First-principles data

Crystal  Symmetry  Case  Theory  100 × F_cubic/F_harmonic at classical thermal displacements  100 × τ_4ph⁻¹/τ_total⁻¹ for heat-carrying modes  100 × κC/(κP + κC)
SrSnSi₃O₉  P6̄c2  evaluated at temperature T = 300 K  r2SCAN  13  6  11
Sr2GaTaO6  C2/m  at 300 K  r2SCAN  14  16  12
Mg₂Ga₂Se₂S₃  P3̄m1  evaluated at temperature T = 600 K  r2SCAN+rVV10  26  14  7
NaNbSeS  P63mc  at 600 K  r2SCAN  22  11  3
TiAuAl  F4̄3m  evaluated at temperature T = 600 K  r2SCAN  21  7  1
AgAuF₄  I4/mcm  evaluated at temperature T = 300 K  r2SCAN  20  20  19
PbS  Pnma  evaluated at temperature T = 300 K  r2SCAN+rVV10  23  10  10
kesterite Ag₂ZnSnS₄  -  evaluated at temperature T = 300 K  r2SCAN  23  37  13